Sn₄PtIrCa₂ (Amm2, No. 38); BLYP; density of states within about 0.4 eV of the Fermi energy: 0.431 states/eV per atom
ZnCaSi (P6₃/mmc, No. 194); HSE06 hybrid DFT; density of states within about 0.4 eV of the Fermi energy: 0.172 states/eV per atom
ScZn2 (P-62m), neutral Zn vacancy (next to 3 Sc and 6 Zn), 27-atom cell; r2SCAN+D3(BJ); density of states within about 0.4 eV of the Fermi energy: 0.545 states/eV per atom
VTlAgF₆ (F-43m, No. 216), neutral vanadium vacancy defect, simulation box of 36 atoms; r2SCAN meta-GGA; density of states within about 0.4 eV of the Fermi energy: 0.665 states/eV per atom; degree of spin polarisation around EF: -18.41 %; total spin magnetic moment of the cell: 1.009 Bohr magnetons; largest single-site spin moment (m_max): 0.238 Bohr magnetons
Rh2Si (Pnma), Sn substituting for Si, 1 in 8; AM05; density of states within about 0.4 eV of the Fermi energy: 0.689 states/eV per atom
perovskite NiLaO₃ (R-3c, No. 167), H-for-O substitution, on 1 of 24 sublattice sites; HSE06 hybrid DFT (remark: doubtful: the cells may differ in a second way, such as a distortion that only some of them made, so their differences needn't come from the stated change); density of states within about 0.4 eV of the Fermi energy: 0.055 states/eV per atom; largest single-site spin moment (m_max): 1.483 Bohr magnetons
A15 Fe (Pm-3n), neutral Fe vacancy (14-fold site), 32-atom cell; r2SCAN+rVV10; density of states within about 0.4 eV of the Fermi energy: 0.646 states/eV per atom; degree of spin polarisation around EF: -60.75 %; total spin magnetic moment of the cell: 84.32 Bohr magnetons; largest single-site spin moment (m_max): 2.987 Bohr magnetons
WTaGe₂Si₂ (P4/mmm, No. 123), neutral Ge vacancy defect, simulation box of 24 atoms; DFT-LDA; density of states within about 0.4 eV of the Fermi energy: 0.410 states/eV per atom
ZnPd₄Ti₄ (I4/mmm, No. 139), neutral Pd vacancy defect, simulation box of 27 atoms; DFT-LDA; density of states within about 0.4 eV of the Fermi energy: 1.011 states/eV per atom
Cu₅La (F-43m, No. 216), neutral Cu vacancy defect (6-fold site), simulation box of 24 atoms; r2SCAN+SOC; density of states within about 0.4 eV of the Fermi energy: 0.459 states/eV per atom
SnGe₂ (I4₁/amd, No. 141), In-for-Sn substitution, on 1 of 10 sublattice sites; DFT-LDA; density of states within about 0.4 eV of the Fermi energy: 0.154 states/eV per atom
GaZn₃La₄ (R-3m, No. 166), Y-for-La substitution (next to 1 Ga and 7 Zn), on 1 of 16 sublattice sites; HSE06 hybrid DFT; density of states within about 0.4 eV of the Fermi energy: 0.774 states/eV per atom
AlTi₂C (R3m, No. 160), neutral Al vacancy defect, simulation box of 64 atoms; GGA-PBEsol; density of states within about 0.4 eV of the Fermi energy: 0.484 states/eV per atom
VSe₅, Nb-for-vanadium substitution in a sheet, on 1 of 6 sublattice sites; r2SCAN meta-GGA (remark: doubtful); density of states within about 0.4 eV of the Fermi energy: 0.214 states/eV per atom
Co₄FeZr (F-43m, No. 216), neutral Fe-on-Co antisite defect, simulation box of 24 atoms; GGA-PBEsol; density of states within about 0.4 eV of the Fermi energy: 1.194 states/eV per atom; degree of spin polarisation around EF: -58.67 %; total spin magnetic moment of the cell: 30.42 Bohr magnetons; largest single-site spin moment (m_max): 2.796 Bohr magnetons
AgAuPt₇Pd₂ (Cm, No. 8); DFT-LDA; density of states within about 0.4 eV of the Fermi energy: 1.322 states/eV per atom
AlZn₂Ca₅ (Fmmm, No. 69), Hg-for-Zn substitution, on 1 of 8 sublattice sites; GGA-PBEsol; density of states within about 0.4 eV of the Fermi energy: 0.867 states/eV per atom
Ga₂CrMn₃ (Amm2, No. 38); r2SCAN meta-GGA; density of states within about 0.4 eV of the Fermi energy: 0.833 states/eV per atom; mixing energy relative to Mn₂Ga and Cr₂Ga in the I4/mmm structure: -14.65 meV per atom
rhombohedral Bi (R-3m, No. 166), substitutional Sn dopant, on 1 of 32 sublattice sites; rSCAN (remark: doubtful); density of states within about 0.4 eV of the Fermi energy: 0.228 states/eV per atom
CaYPd5Ge2 (P4/mmm); HISS; density of states within about 0.4 eV of the Fermi energy: 0.367 states/eV per atom
Sn₄Ir₄Ca₃ (I-43m, No. 217); r2SCAN meta-GGA; density of states within about 0.4 eV of the Fermi energy: 0.449 states/eV per atom
Sc4IrAg3 (R-3m), neutral Ag vacancy (next to 3 Ag, 3 Ir and 8 Sc), 32-atom cell; r2SCAN meta-GGA; density of states within about 0.4 eV of the Fermi energy: 0.711 states/eV per atom
Au₈Ca₃Si₃ (P-1, No. 2), neutral Si-on-Au antisite defect (site 4 of 4), simulation box of 28 atoms; HISS; density of states within about 0.4 eV of the Fermi energy: 0.278 states/eV per atom
Sn₂CuPt₉ (P4/mmm, No. 123), Zn-for-Pt substitution (site 4 of 4), on 1 of 18 sublattice sites; HSE06 hybrid DFT; density of states within about 0.4 eV of the Fermi energy: 0.428 states/eV per atom
AlCu₇ (Fm-3m, No. 225), neutral Al vacancy defect, simulation box of 32 atoms; MS-PBEl; density of states within about 0.4 eV of the Fermi energy: 0.302 states/eV per atom
AlCo (P3m1, No. 156), Cu-for-Co substitution (site 2 of 4), 25% Cu-doped; r2SCAN meta-GGA; density of states within about 0.4 eV of the Fermi energy: 0.586 states/eV per atom; degree of spin polarisation around EF: -39.08 %; total spin magnetic moment of the cell: 3.585 Bohr magnetons; largest single-site spin moment (m_max): 1.519 Bohr magnetons
ZrTi3Se12 (Cm); rev-vdW-DF2; density of states within about 0.4 eV of the Fermi energy: 0.226 states/eV per atom; mixing energy relative to ZrSe₃ and TiSe₃ in the P21/m structure: 7.836 meV per atom
NbPt8 (I4/mmm); r2SCAN meta-GGA; density of states within about 0.4 eV of the Fermi energy: 0.781 states/eV per atom
Ta5B2Ge (Fmmm), Nb substituting for Ta (4-fold site), 1 in 20; r2SCAN+SOC; density of states within about 0.4 eV of the Fermi energy: 0.313 states/eV per atom
RuFeTa₆ (C2/m, No. 12); optPBE-vdW; density of states within about 0.4 eV of the Fermi energy: 0.761 states/eV per atom
In₃MgSr₄ (R-3m, No. 166); r2SCAN+SOC; density of states within about 0.4 eV of the Fermi energy: 0.574 states/eV per atom
ikunolite (Bi₄S₃) (R-3m, No. 166), Se-for-S substitution (6-fold site), on 1 of 12 sublattice sites; vdW-DF2; density of states within about 0.4 eV of the Fermi energy: 0.199 states/eV per atom